Calculations on gaseous RuF(CO)3 (name: tricarbonylfluororuthenium) with ωB97X-D3(BJ) yield a largest C-Ru-F angle of 180 degrees.